1. Ca2TiGeO6 (I4/m): rigid-ion Morse (force field) (remark: doubtful: the cell and its end members may not have kept one structure) enthalpy of mixing ΔH_mix from the I4/mcm end members CaTiO3 and CaGeO3 1.889 meV/atom